Simulation summary

- 6.25 cat% Y-doped t-HfO$_{2}$ (P42/nmc) with charge-compensating vacancies on 1.56% of the oxygen sites and dopants filling, one after another, neighboring cation layers normal to the polar-phase b axis, no external stress, supercell composition Hf$_{30}$Y$_{2}$O$_{63}$: HSE06 on r²SCAN+rVV10 geometries (remark: the same calculation in r2SCAN+rVV10 missed its lab check; the tetragonal cell is distorted, and is tetragonal only on average) energy relative to the polar Pca21 phase 41.8 meV per formula unit
- the reaction CH3C(CH)C(CH)CH3* → CH3C(C)C(CH)CH3* + H* on Ru(10-11): rev-vdW-DF2 (remark: not checked against measurements) reaction energy (each species adsorbed separately) -0.65 eV
- 2H-MoSe2 (P63/mmc) with V on 2% of the Mo sites (3.2×10²⁰ cm⁻³), bulk layered crystal, periodic array of neutral dopants, at the undoped r2SCAN+rVV10 lattice, no spin-orbit coupling: LAK on r²SCAN+rVV10 geometries (remark: not checked against measurements) dopant scattering potential for holes (rms matrix element times cell volume, between states 0.44 Å⁻¹ apart and 0.25 eV from the band edge) 140 eV Å³
- single gas-phase pair of neutral Xe and W atoms, lowest electronic state found, relative to the separated-atom limit: scalar-relativistic Hartree-Fock (remark: not checked against measurements) interaction energy (0.4 Å apart) 8543.8 eV, interaction energy (0.45 Å apart) 5918.7 eV, interaction energy (0.5 Å apart) 4241.4 eV, interaction energy (0.6 Å apart) 2342.8 eV, interaction energy (0.7 Å apart) 1354.5 eV, interaction energy (0.8 Å apart) 810.9 eV
- gaseous Hf(NMe2)2(OH)2, name: bis(dimethylamido)dihydroxohafnium: ωB97X-D3(BJ) zero-point energy 5.114 eV
- monoclinic HfO2 (P21/c), Co on Hf's site, net spin 4 μB at charge -1 and 3 μB at charge -2: HISS mass-weighted displacement ΔQ between the charge states (-1/-2) 2.01 amu^½ Å, largest displacement of an atom between the charge states (-1/-2) 0.17 Å
- the gas-phase dissociative ionization e⁻ + GeMe3(NH2) → GeMe2(NH2)⁺ + CH3 + 2 e⁻: CCSD(T)//ωB97X-D3(BJ) (remark: not checked against measurements) thermochemical threshold energy at 0 K 9.33 eV
- the aqueous cleavage of the Si-N bond of SiF3-NHSiH3 (a cluster model of silicon nitride) by acid hydrolysis with H3O⁺, 3 further explicit waters, etchant at 1 mol/L, associative path: PBE0-D3(BJ)/SMD//B3LYP-D4 (remark: this method missed its lab check; probably too high, as the hydronium must stay beside the bond) Gibbs energy of the reactant complex relative to the separated reactants (25 °C) 33.1 kJ/mol, Gibbs energy of the first transition state relative to the separated reactants (Si-O forms, 25 °C) 54.7 kJ/mol, Gibbs energy of the first intermediate relative to the separated reactants (adduct, 25 °C) 46.0 kJ/mol, Gibbs energy of the second transition state relative to the separated reactants (2 H transfers, 25 °C) 45.9 kJ/mol, Gibbs energy of the product complex relative to the separated reactants (25 °C) -22.7 kJ/mol
- two-layer SnSe$_{2}$ with antiparallel alignment and atomic planes ordered AbC AcB from bottom to top, anion sites in capitals, lowest plane first, at a biaxial strain of -4%: LDA (remark: not checked against measurements) valence band maximum relative to the vacuum above -5.553 eV, conduction band minimum relative to the vacuum above -5.312 eV
- iridium (111) surface with adsorbed HCOO, 1.03 nm² of surface per periodic cell: rev-vdW-DF2 mean formation energy per adsorbate (1.0 per nm², against H2O(g), CH4(g) and H2(g)) 1.11 eV, mean formation energy per adsorbate (2.9 per nm², against H2O(g), CH4(g) and H2(g)) 1.06 eV, mean formation energy per adsorbate (4.8 per nm², against H2O(g), CH4(g) and H2(g)) 1.04 eV, mean formation energy per adsorbate (5.8 per nm², against H2O(g), CH4(g) and H2(g)) 1.04 eV, mean formation energy per adsorbate (6.8 per nm², against H2O(g), CH4(g) and H2(g)) 1.04 eV, mean formation energy per adsorbate (7.8 per nm², against H2O(g), CH4(g) and H2(g)) 1.04 eV
- Ti(CH$_{3}$)Cl$_{3}$ on N/Ti-terminated TiN(100): detailed balance with unit sticking on r²SCAN+rVV10//rev-vdW-DF2 (remark: the same calculation in rev-vdW-DF2 missed its lab check on binding energies) log10 of the desorption rate constant in s⁻¹ (200 °C) -21.9, log10 of the desorption rate constant in s⁻¹ (300 °C) -14.8, log10 of the desorption rate constant in s⁻¹ (400 °C) -9.9
- amorphous Ga-Zn oxide (Ga:Zn = 1:1), Zn atom (bonded to 5 O; 3.25 Å from the defect) at an O vacancy holding one H (charge -1; as H on metal; the missing O was bonded to 2 Ga and 2 Zn; nearest metals Zn at 1.9 Å, Ga at 2.1 Å, Ga at 2.1 Å, Zn at 2.2 Å and Zn at 3.2 Å): HSE06 on r²SCAN geometries (remark: such values missed their lab check; a learned potential made the glass; metals trap two of the electrons, and in HSE06 such forms are almost never as stable as charge +1) quadrupole coupling C_Q of ⁶⁷Zn -16.2 MHz
- pristine monoclinic ZrO$_{2}$(-111), Cl atom (bonded to Si, and to Zr of the surface) of intact adsorbed SiMe3Cl, areal coverage of 0.75 per square nanometer: r²SCAN on r²SCAN+rVV10 geometries (remark: at best metastable, as a reacted form is lower) Bader charge of Cl (ground state) -0.78 e, Bader charge of Cl (with the core hole, counting its charge) -0.03 e, adsorbate's gain of Bader electrons with the core hole (which overstates the charge transfer) 0.11
- α-cristobalite SiO$_{2}$(101) slab terminated by 4.9 single Si–OH groups per nm² of surface, etch step (*O)2HfF2 + HCl(g) → (*O)HfClF2···*OH (HCl adding across the Hf-O back bond; once the site has reacted with 1 HF; Hf in place of the reacting Si atom; the site also has a dative bond to *OH), computational cell spanning 1.63 nm² in the surface plane: rev-vdW-DF2//r²SCAN+rVV10 (remark: not checked against measurements) adsorption energy before reaction (negative if bound) -0.38 eV, reaction energy (from the separated reactants to the product) -0.45 eV, reaction energy (from the separated reactants to the product, at the best site found) -0.59 eV
- PH$_{3}$/Cu(111) adsorption system: optB88-vdW//rev-vdW-DF2 (remark: the same calculation in rev-vdW-DF2 missed its lab check on binding energies) harmonic free energy of adsorption at 10 Pa (200 °C) 0.31 eV, harmonic free energy of adsorption at 10 Pa (300 °C) 0.52 eV, harmonic free energy of adsorption at 10 Pa (400 °C) 0.73 eV
- gas-phase reaction WBr5 + SiH4 → WHBr4 + SiH3Br: PBE0-D3(BJ) (remark: not checked against measurements; spin-orbit coupling is treated only roughly) activation enthalpy at 298 K (one step, from separated reactants) 47.5 kJ/mol, activation entropy at 298 K and 1 bar (one step, from separated reactants) -142 J/(mol K)
- gaseous HfCl2I, name: dichloroiodohafnium: ωB97X-D3(BJ) zero-point energy 0.073 eV
- dissociative electron ionisation of an isolated AlCl2(OH) molecule giving neutral AlCl(OH), Cl⁺ and 2 outgoing electrons: ωB97M-V//ωB97X-D3(BJ) (remark: not checked against measurements) thermochemical threshold energy at 0 K 18.08 eV
- Si(111) with every top Si atom bearing a single H, etch step (*Si)GeHF2 → *SiF + GeHF(g) (GeHF leaving), simulation cell with a 1.15 nm² cross-section parallel to the surface: transition-state theory on ωB97M-V//r²SCAN+rVV10 (remark: r2SCAN+rVV10 missed its lab check on barriers) log10 of the rate constant of crossing the barrier in s⁻¹ (25 °C) -9.0, log10 of the rate constant of crossing the barrier in s⁻¹ (250 °C) 0.4, log10 of the rate constant of crossing the barrier in s⁻¹ (600 °C) 5.5
- gas-phase reaction Al(CH3CH(CH2)CH3)3 → Al(CH3CH(CH2)CH3)2 + CH3CH(CH2)CH3: a collision-limit estimate on CCSD(T)//PBE0-D3(BJ) with Lindemann falloff (remark: not checked against measurements) log10 of an upper bound on the rate constant in s⁻¹ (300 °C, in 100 Pa of N2) -8.7
- 3R-molybdenum disulfide (#160), Ni atom occupying a Mo lattice site ($\mathrm{Ni_{Mo}}$): HSE06 distance from the Ni atom to its nearest neighbour, S (charge 0) 2.19 Å, displacement of the Ni atom from the lattice site (charge 0) 0.57 Å, distance from the Ni atom to its nearest neighbour, S (charge -1) 2.38 Å, displacement of the Ni atom from the lattice site (charge -1) 0.01 Å, distance from the Ni atom to its nearest neighbour, S (charge -2) 2.18 Å, displacement of the Ni atom from the lattice site (charge -2) 0.64 Å
- gaseous SnMe(NH2)2, name: diamido(methyl)tin: B2GP-PLYP-D3(BJ)//ωB97X-D3(BJ) (remark: not checked against measurements) vertical ionization energy 7.09 eV, adiabatic ionization energy 6.27 eV, vertical electron affinity 1.12 eV, adiabatic electron affinity 1.81 eV, anion vertical detachment energy 2.51 eV
- gas-phase reaction AlH(CH3)Cl → AlCl + CH4: ωB97M-V//PBE0-D3(BJ) in PySCF (remark: not checked against measurements) reaction enthalpy at 298 K 53.6 kJ/mol
- reaction MoCp(CO)2* → MoCp(CO)* + CO* on Mo(111): rev-vdW-DF2 (remark: the saddle has no imaginary mode on a rigid slab) Mo-C distance in the transition state (breaking bond) 2.62 Å, net Bader charge on the adsorbate in the transition state -2.41 e, zero-point correction to the forward barrier -0.01 eV